First-principles data

1. orthorhombic NiGe in Pnma, +0.75% biaxial strain in the (001) plane: vdW-DF calculated energy gap 0.0 eV
2. Cd4PTe2Br in Pmm2, uniaxial strain ∥ [100]: +0.8%: PW91 me* 0.07 mₑ
3. ordered Mg0.5Zn0.5O in R-3m, (0001) in-plane biaxial strain of +0.8%: rigid-ion Morse (force field) (remark: without LO-TO splitting) highest phonon wavenumber at q = 0 (without LO–TO splitting) 698 cm-1
4. Zr2Sn2SSe7 in Cm, (100) in-plane biaxial strain of -4.5%: PBE+D3(BJ) unit cell dimension a 25.50 Å, b-axis lattice constant 3.578 Å, length of lattice vector c 6.381 Å, crystal density 5.900 g/cm³, average nearest-neighbor distance 2.638 Å, minimum first-shell coordination distance d_min of S 2.488 Å